DFT results

## FeBr2(CO) → FeBr2 + CO (gas phase)
ωB97M-V//ωB97X-D3(BJ) results
remark: not checked against measurements
BDE at 0 K: 0.50 eV

## dissociation of gaseous OsH into Os and H atoms
ωB97M-V//ωB97X-D3(BJ) results
remark: not checked against measurements
BDE at 0 K: 2.59 eV

## unimolecular decomposition of WOF2(g) to WF2(g) and O(g)
ωB97M-V//ωB97X-D3(BJ) results
remark: not checked against measurements; a ground state's spin is unsure
BDE at 0 K: 7.22 eV

## unimolecular decomposition of SnOI2(g) to SnOI(g) and I(g)
B2GP-PLYP-D3(BJ)//ωB97X-D3(BJ) results
remark: not checked against measurements
BDE at 0 K: 2.01 eV